First-principles data

Formula & System & Theory & Remark & ¹¹⁵In nuclear quadrupole coupling constant (C_Q) [MHz] \\
\hline
amorphous In-Zn-O with In:Zn = 2:1 & In atom (bonded to 5 O; to 6 O without the defect; 2.81 Å from the defect) at an O vacancy holding one H (charge +1; as H on metal; the missing O was bonded to 3 In and 1 Zn; nearest metals Zn at 2.0 Å, In at 2.1 Å, In at 2.2 Å, In at 2.8 Å and In at 3.5 Å) & HSE06 on r2SCAN geometries & such values missed their lab check, which had only other elements; a learned potential made the glass; the sign means little, as η is near 1 & 296 \\